Computed values

| Crystal | Symmetry | System | Theory | Average nearest-neighbor distance [Å] | Extent of the slab's atomic coordinates along the surface normal [Å] | Closest atom–atom distance [Å] |
|---|---|---|---|---|---|---|
| V₃Fe₂(110) slab | P4/mmm | 6.1 Å thick film | PBEsol | 2.391 | 4.207 | 2.288 |